First-principles data

We ran HSE03 on a neutral As vacancy (next to 2 Ga and 2 In) in In2GaPAs2 (space group Imm2) (30-atom cell) (remark: doubtful) and found that its total spin moment per cell is 1 Bohr magnetons.
When a neutral Zn vacancy (site 2 of 3) in MgZn5O6 (space group R3) (24-atom cell) is calculated with r²SCAN, the total spin moment per cell is 1.988 Bohr magnetons and the maximum local spin moment is 0.327 Bohr magnetons.
When the point defect N_i⁰ in rhombohedral AlIn2N5Sc2 (space group R3m, No. 160) (supercell of 40 atoms) is calculated with GGA-PBEsol (remark: doubtful), the total spin moment per cell is 0.373 Bohr magnetons and the maximum local spin moment is 0.097 Bohr magnetons.
We ran WC on the point defect Sr_K (site 1 of 4) in monoclinic BiK6S8Sb (space group Cm, No. 8) (16.7% Sr-doped) and found that its total spin moment per cell is 1 Bohr magnetons and its maximum local spin moment is 0.131 Bohr magnetons.
We ran AM05 on Sb substituting for Ti in Li4TiO4 (space group Cmcm) (1 in 4) and found that its total spin moment per cell is 1 Bohr magnetons and its maximum local spin moment is 0.252 Bohr magnetons.
When the point defect Si_N in wurtzite AlN (space group P63mc, No. 186) (1 of 18 replaced) is calculated with GGA-PBEsol, the total spin moment per cell is 1 Bohr magnetons and the maximum local spin moment is 0.197 Bohr magnetons.
When the point defect V_Al⁰ in tetragonal AlBa2O6Ta (space group P4/mmm, No. 123) (supercell of 40 atoms) is calculated with revPBE, the total spin moment per cell is 3 Bohr magnetons and the maximum local spin moment is 0.350 Bohr magnetons.
We ran r²SCAN on the point defect V_Si⁰ in monoclinic CrLiO6Si2 (space group C2/c, No. 15) (supercell of 40 atoms) and found that its total spin moment per cell is 8 Bohr magnetons and its maximum local spin moment is 2.302 Bohr magnetons.
When a neutral Pb vacancy in PbCdSSe (space group R3m) (28-atom cell) is calculated with optB88-vdW (remark: doubtful), the total spin moment per cell is 0.378 Bohr magnetons and the maximum local spin moment is 0.038 Bohr magnetons.
When the point defect C_N (site 4 of 4) in α-N4Si3 (1 of 16 replaced) is calculated with GGA-PBE, the total spin moment per cell is 0.999 Bohr magnetons and the maximum local spin moment is 0.363 Bohr magnetons.
We ran r²SCAN on a neutral Ge vacancy (site 3 of 3) in Ge3Si11 (space group Cm) (56-atom cell) and found that its total spin moment per cell is 0.000 Bohr magnetons and its maximum local spin moment is 0.000 Bohr magnetons.
When the point defect Hg_Sb in hexagonal S4SbV (space group P-6m2, No. 187) (1 of 4 replaced) is calculated with LDA (remark: doubtful), the total spin moment per cell is 0.180 Bohr magnetons.